formula	symmetry	system	method	result
Na5CuO2Te	#123	neutral Na vacancy (V_Na) (14-fold site), 36-atom supercell	HSE	calculated largest spacing between adjacent energy levels near the Fermi level 2.711 eV; calculated highest occupied to lowest unoccupied eigenvalue gap 0.000 eV; total spin moment per cell 1 μ_B; highest spin moment of any atom 0.139 μ_B
AgBC4N4	P-43m	Sc substituting for Ag, 1 in 4	DFT-LDA	calculated largest spacing between adjacent energy levels near the Fermi level 3.343 eV; calculated highest occupied to lowest unoccupied eigenvalue gap 0.401 eV